Li2PbNpS4 in P2/m / r2SCAN shifted to the HSE06 gap / n (λ = 589 nm, E nearly ⊥ bc) 2.66 / refractive index n along [010] at λ = 589 nm 2.82 / n at 589 nm along the indicatrix axis 5° from the crystallographic c axis 2.91